Crystal, Space group, Theory, Remark, Average electron effective mass [m₀]
SnPb3Br8, P-6m2, GLLB-SC, doubtful, 1.45